{"formula": "Ti2RuFe2IrGa2", "sg": "P-4m2", "xc": "OFR2", "magnetic moment per atom [μB/atom]": 0.07}
{"formula": "Mg₄In₅Ga(110) surface", "sg": "P4/mmm, no. 123", "case": "9.1-Å-thick slab", "xc": "PBEsol", "calculated band gap [eV]": 0.00}
{"formula": "Y₆Cu₁₈ZnGa₁₁", "sg": "R32, no. 155", "xc": "r²SCAN", "lattice parameter a [Å]": 9.080, "unit cell dimension c [Å]": 23.62}
{"formula": "Au9In3Bi2Sb", "sg": "R3", "xc": "r²SCAN", "remark": "doubtful: the cell and its end members may not have kept one structure", "alloy formation enthalpy from the P3m1 parent compounds Au₃InBi and Au₃InSb [meV atom⁻¹]": -1.297}
{"formula": "W₂Co", "sg": "I4/mcm, no. 140", "xc": "HSE06", "calculated band gap [eV]": 0.00}
{"formula": "NaAgIn2Te4", "sg": "I-42m", "case": "(100) surface, 6.4 Å film", "xc": "HSE06", "E_vac − E_VBM [eV]": 5.46}
{"formula": "PtPd₃Cu₃(0001) surface", "sg": "R3̄, no. 148", "case": "8.7-Å-thick slab", "xc": "r2SCAN+D3(BJ)", "DOS near EF (about ±0.2 eV) [states/eV per atom]": 0.985}
{"formula": "YIrO4", "sg": "P21/c", "case": "(001) surface, 7.2 Å film", "xc": "SCAN+rVV10", "calculated band gap [eV]": 0.15}
{"formula": "Y4Ir7Ge6", "sg": "Im-3m", "case": "neutral Ge-on-Ir antisite (4-fold site), 34-atom cell", "xc": "HISS", "DOS near EF (about ±0.4 eV) [states/eV per atom]": 0.188}
{"formula": "rutile WO₂(101) surface", "case": "4.7-Å-thick slab", "xc": "PBEsol", "WF [eV]": 3.90, "experiment": "WO2 (P21/c): work function 4.95 eV"}
{"formula": "ZrZn₃", "sg": "P6₃/mmc, no. 194", "xc": "HSE06", "calculated band gap [eV]": 0.00}
{"formula": "Ir3Pt", "sg": "C2/m", "case": "Pd substituting for Pt, 1 in 9", "xc": "r²SCAN", "energy of substitution [eV]": -0.01}